Compound & Case & Functional & Remark & Infrared intensity (per cell, field normal to the surface) [km/mol] \\
\hline
bare Si(001)-2×1 & band of the Ge-B stretch of BH2 bonded to two Ge (mixed with the skeletal bend at GeH bonded to B, Ge and two Si; the higher in wavenumber of 2 such; one mode per cell) at the reacting site after the step BH3(g) → BH2* + H* (at the two atoms of one dimer (bare Ge and bare Ge)), 2.4 nm² surface cell & r2SCAN+rVV10 & not checked against measurements; this method's intensities are noisy on Si and Ge, and weak ones by twofold or more; the product may have lower forms & 0.0 \\
α-cristobalite SiO2(101) slab bearing 4.9 single silanols (≡Si-OH) per square nanometer of surface & band of the O-H stretch of weakly hydrogen-bonded OH bonded to Si (2 modes per cell) at the reacting site after the step O-H* + Si(nPr)(OMe)3 → O-Si(nPr)(OMe)2* + MeOH, 1.6 nm² surface cell & GGA-PBEsol & not checked against measurements; the product may have lower forms & 6.3 \\
β-Si3N4(0001) with 6.0 NH2/nm² and 6.0 NH/nm² & band of the scissor of NH2 bonded to two Si (one mode per cell) at the reacting site after the step N-H* + MoF6 → N-MoF5* + HF, 1.5 nm² surface cell & rev-vdW-DF2 & not checked against measurements; the product may have lower forms & 16 \\